## GeSiO4 in Fmmm, on the lattice of SnSiO4
DFT (PBE) results
mean distance to the nearest neighbour: 1.743 Å
mean distance from the Ge site to its 4 nearest neighbours: 1.834 Å

## WCu5 in P6_322, at 9 GPa
DFT (PBE) results
calculated band gap: 0.00 eV

## WFe2B4 in Immm
PET-OMat-S (machine-learned potential) results
remark: without LO-TO splitting
highest zone-center phonon: 812 cm-1

## SnGe3Se4 in Pm
GW (G0W0 from PBE) results
calculated smallest direct gap: 1.128 eV

## GeSb2SeTe3 in Imm2
PET-OMAD-S (machine-learned potential) results
remark: without LO-TO splitting
highest zone-center phonon: 203 cm-1

## InGaS2 in P-6m2, uniaxial [0001] strain of -2.4%
PBE+D3(BJ) results
volume: 23.2 Å³/atom

## CoNi2Si6 in P-3m1
DFT (PBE) results
density of states within about 0.2 eV of the Fermi level: 0.201 states/eV per atom

## PtAu in Imma
DFT (PBEsol) results
formation energy: 0.05 eV/atom